Computed values

scalar-relativistic LDA predicts that a neutral H atom interacting with a neutral Ba atom in vacuum (lowest electronic state found, relative to the separated-atom limit) (remark: not checked against measurements) has an interatomic potential at 1.2 Å of 5.946 eV, an interatomic potential at 1.3 Å of 3.394 eV, an interatomic potential at 1.4 Å of 1.588 eV, an interatomic potential at 1.5 Å of 0.292 eV, an interatomic potential at 1.6 Å of -0.639 eV and an interatomic potential at 1.8 Å of -1.766 eV.
scalar-relativistic LDA predicts that a neutral Mg atom interacting with a neutral Ta atom in vacuum (lowest electronic state found, relative to the separated-atom limit) (remark: not checked against measurements; lacks spin-orbit coupling, which matters here) has an interatomic potential at 1.5 Å of 13.94 eV, an interatomic potential at 1.6 Å of 9.757 eV, an interatomic potential at 1.8 Å of 4.836 eV, an interatomic potential at 2 Å of 1.973 eV, an interatomic potential at 2.2 Å of 0.374 eV and an interatomic potential at 2.4 Å of -0.433 eV.
scalar-relativistic LDA predicts that a neutral Nb atom interacting with a neutral Sb atom in vacuum (lowest electronic state found, relative to the separated-atom limit) (remark: not checked against measurements) has an interatomic potential at 0.8 Å of 596.3 eV, an interatomic potential at 0.9 Å of 369.9 eV, an interatomic potential at 1 Å of 239.3 eV, an interatomic potential at 1.1 Å of 158.6 eV, an interatomic potential at 1.2 Å of 106.0 eV and an interatomic potential at 1.3 Å of 70.86 eV.
scalar-relativistic PBE0 gives a neutral V atom interacting with a neutral Cu atom in vacuum (lowest electronic state found, relative to the separated-atom limit) (remark: not checked against measurements) an interatomic potential at 0.5 Å of 1130.4 eV, an interatomic potential at 0.6 Å of 583.9 eV, an interatomic potential at 0.7 Å of 325.4 eV, an interatomic potential at 0.8 Å of 192.9 eV, an interatomic potential at 0.9 Å of 118.0 eV and an interatomic potential at 1 Å of 72.65 eV.
scalar-relativistic r²SCAN gives an isolated pair of neutral Co and Cs atoms (lowest electronic state found, relative to the separate atoms) (remark: not checked against measurements) an interatomic potential at 0.3 Å of 9048.4 eV, an interatomic potential at 0.35 Å of 6083.6 eV, an interatomic potential at 0.4 Å of 4267.7 eV, an interatomic potential at 0.45 Å of 3034.6 eV, an interatomic potential at 0.5 Å of 2162.9 eV and an interatomic potential at 0.6 Å of 1170.6 eV.
scalar-relativistic ωB97M-V predicts that a neutral Na atom interacting with a neutral K atom in vacuum (lowest electronic state found, relative to the separated-atom limit) (remark: not checked against measurements) has an interatomic potential at 0.4 Å of 1007.3 eV, an interatomic potential at 0.45 Å of 751.8 eV, an interatomic potential at 0.5 Å of 555.3 eV, an interatomic potential at 0.6 Å of 314.0 eV, an interatomic potential at 0.7 Å of 190.5 eV and an interatomic potential at 0.8 Å of 123.7 eV.
scalar-relativistic r²SCAN gives an isolated pair of neutral Pd atoms (lowest electronic state found, relative to the separate atoms) (remark: not checked against measurements) an interatomic potential at 0.35 Å of 8368.0 eV, an interatomic potential at 0.4 Å of 5733.2 eV, an interatomic potential at 0.45 Å of 4095.8 eV, an interatomic potential at 0.5 Å of 3025.9 eV, an interatomic potential at 0.6 Å of 1726.1 eV and an interatomic potential at 0.7 Å of 990.5 eV.
scalar-relativistic LDA predicts that an isolated pair of neutral W and Pb atoms (lowest electronic state found, relative to the separate atoms) (remark: not checked against measurements; lacks spin-orbit coupling, which matters here) has an interatomic potential at 1.2 Å of 143.0 eV, an interatomic potential at 1.3 Å of 93.78 eV, an interatomic potential at 1.4 Å of 61.46 eV, an interatomic potential at 1.5 Å of 39.63 eV, an interatomic potential at 1.6 Å of 25.15 eV and an interatomic potential at 1.8 Å of 9.151 eV.
scalar-relativistic PBE0 gives a neutral Ar atom interacting with a neutral Kr atom in vacuum (lowest electronic state found, relative to the separated-atom limit) (remark: the same calculation in r2SCAN missed its lab check on noble gases' repulsion below 80 eV) an interatomic potential at 1.1 Å of 93.58 eV, an interatomic potential at 1.2 Å of 65.34 eV, an interatomic potential at 1.3 Å of 47.32 eV, an interatomic potential at 1.4 Å of 35.57 eV, an interatomic potential at 1.5 Å of 27.04 eV and an interatomic potential at 1.6 Å of 20.27 eV.
scalar-relativistic CCSD(T) predicts that a neutral Zn atom interacting with a neutral Ru atom in vacuum (lowest electronic state found, relative to the separated-atom limit) (remark: not checked against measurements) has an interatomic potential at 0.7 Å of 590.3 eV, an interatomic potential at 0.8 Å of 347.5 eV, an interatomic potential at 0.9 Å of 214.1 eV, an interatomic potential at 1 Å of 134.5 eV, an interatomic potential at 1.1 Å of 85.11 eV and an interatomic potential at 1.2 Å of 54.17 eV.
scalar-relativistic CCSD(T) predicts that a neutral Ge atom interacting with a neutral Pd atom in vacuum (lowest electronic state found, relative to the separated-atom limit) (remark: not checked against measurements) has an interatomic potential at 1.4 Å of 21.44 eV, an interatomic potential at 1.5 Å of 11.75 eV, an interatomic potential at 1.6 Å of 5.648 eV, an interatomic potential at 1.8 Å of -0.486 eV and an interatomic potential at 2 Å of -2.576 eV.
scalar-relativistic LDA predicts that a neutral Ti atom interacting with a neutral Cu atom in vacuum (lowest electronic state found, relative to the separated-atom limit) (remark: not checked against measurements) has an interatomic potential at 1.1 Å of 41.75 eV, an interatomic potential at 1.2 Å of 24.77 eV, an interatomic potential at 1.3 Å of 14.34 eV, an interatomic potential at 1.4 Å of 7.953 eV, an interatomic potential at 1.5 Å of 4.031 eV and an interatomic potential at 1.6 Å of 1.582 eV.
scalar-relativistic MP2 predicts that a neutral Y atom interacting with a neutral Ta atom in vacuum (lowest electronic state found, relative to the separated-atom limit) (remark: not checked against measurements; lacks spin-orbit coupling, which matters here; far from CCSD(T), as second order isn't enough) has an interatomic potential at 1.5 Å of 19.80 eV, an interatomic potential at 1.6 Å of 10.92 eV and an interatomic potential at 1.8 Å of 1.992 eV.
scalar-relativistic CCSD(T) predicts that a neutral B atom interacting with a neutral Ag atom in vacuum (lowest electronic state found, relative to the separated-atom limit) (remark: not checked against measurements) has an interatomic potential at 0.125 Å of 10714.7 eV, an interatomic potential at 0.15 Å of 7780.4 eV, an interatomic potential at 0.2 Å of 4607.7 eV, an interatomic potential at 0.25 Å of 2926.0 eV, an interatomic potential at 0.3 Å of 1922.3 eV and an interatomic potential at 0.35 Å of 1307.9 eV.
scalar-relativistic LDA gives a neutral Be atom interacting with a neutral Al atom in vacuum (lowest electronic state found, relative to the separated-atom limit) (remark: not checked against measurements) an interatomic potential at 0.05 Å of 10731.3 eV, an interatomic potential at 0.07 Å of 6872.3 eV, an interatomic potential at 0.1 Å of 4110.8 eV, an interatomic potential at 0.125 Å of 2893.3 eV, an interatomic potential at 0.15 Å of 2131.5 eV and an interatomic potential at 0.2 Å of 1280.5 eV.
scalar-relativistic PBE0 predicts that a neutral Cu atom interacting with a neutral Hf atom in vacuum (lowest electronic state found, relative to the separated-atom limit) (remark: not checked against measurements; lacks spin-orbit coupling, which matters here) has an interatomic potential at 1.6 Å of 7.576 eV, an interatomic potential at 1.8 Å of 2.333 eV, an interatomic potential at 2 Å of -0.002 eV and an interatomic potential at 2.2 Å of -1.102 eV.
scalar-relativistic r²SCAN predicts that a neutral Ta atom interacting with a neutral Ir atom in vacuum (lowest electronic state found, relative to the separated-atom limit) (remark: not checked against measurements; lacks spin-orbit coupling, which matters here) has an interatomic potential at 1.8 Å of -2.927 eV and an interatomic potential at 2 Å of -5.694 eV.
scalar-relativistic PBE0 predicts that a neutral P atom interacting with a neutral As atom in vacuum (lowest electronic state found, relative to the separated-atom limit) (remark: not checked against measurements) has an interatomic potential at 0.5 Å of 992.2 eV, an interatomic potential at 0.6 Å of 557.4 eV, an interatomic potential at 0.7 Å of 318.8 eV, an interatomic potential at 0.8 Å of 193.4 eV, an interatomic potential at 0.9 Å of 123.4 eV and an interatomic potential at 1 Å of 80.83 eV.
scalar-relativistic LDA gives a neutral Na atom interacting with a neutral Os atom in vacuum (lowest electronic state found, relative to the separated-atom limit) (remark: not checked against measurements) an interatomic potential at 0.25 Å of 7952.6 eV, an interatomic potential at 0.3 Å of 5064.6 eV, an interatomic potential at 0.35 Å of 3378.9 eV, an interatomic potential at 0.4 Å of 2348.3 eV, an interatomic potential at 0.45 Å of 1678.6 eV and an interatomic potential at 0.5 Å of 1218.1 eV.
scalar-relativistic r²SCAN gives an isolated pair of neutral He and I atoms (lowest electronic state found, relative to the separate atoms) (remark: not checked against measurements) an interatomic potential at 0.8 Å of 62.82 eV, an interatomic potential at 0.9 Å of 40.34 eV, an interatomic potential at 1 Å of 26.61 eV, an interatomic potential at 1.1 Å of 18.09 eV, an interatomic potential at 1.2 Å of 12.60 eV and an interatomic potential at 1.3 Å of 8.937 eV.
scalar-relativistic PBE0 predicts that a neutral H atom interacting with a neutral Sc atom in vacuum (lowest electronic state found, relative to the separated-atom limit) (remark: not checked against measurements) has an interatomic potential at 0.05 Å of 4309.6 eV, an interatomic potential at 0.07 Å of 2754.6 eV, an interatomic potential at 0.1 Å of 1646.6 eV, an interatomic potential at 0.125 Å of 1167.6 eV, an interatomic potential at 0.15 Å of 872.4 eV and an interatomic potential at 0.2 Å of 540.8 eV.
scalar-relativistic Hartree-Fock gives a neutral H atom interacting with a neutral Ar atom in vacuum (lowest electronic state found, relative to the separated-atom limit) (remark: not checked against measurements) an interatomic potential at 0.6 Å of 40.54 eV, an interatomic potential at 0.7 Å of 24.21 eV, an interatomic potential at 0.8 Å of 15.16 eV, an interatomic potential at 0.9 Å of 10.15 eV, an interatomic potential at 1 Å of 7.374 eV and an interatomic potential at 1.1 Å of 5.689 eV.
scalar-relativistic ωB97M-V gives an isolated pair of neutral Zn and Sn atoms (lowest electronic state found, relative to the separate atoms) (remark: not checked against measurements) an interatomic potential at 1.3 Å of 43.13 eV, an interatomic potential at 1.4 Å of 27.98 eV, an interatomic potential at 1.5 Å of 18.24 eV, an interatomic potential at 1.6 Å of 11.86 eV, an interatomic potential at 1.8 Å of 4.788 eV and an interatomic potential at 2 Å of 1.601 eV.
scalar-relativistic r²SCAN gives a neutral V atom interacting with a neutral Cd atom in vacuum (lowest electronic state found, relative to the separated-atom limit) (remark: not checked against measurements; r2SCAN's free V atom has a configuration that isn't the lowest in CCSD(T)) an interatomic potential at 1.6 Å of 12.62 eV, an interatomic potential at 1.8 Å of 5.718 eV, an interatomic potential at 2 Å of 2.443 eV, an interatomic potential at 2.2 Å of 0.761 eV, an interatomic potential at 2.4 Å of -0.051 eV and an interatomic potential at 2.6 Å of -0.378 eV.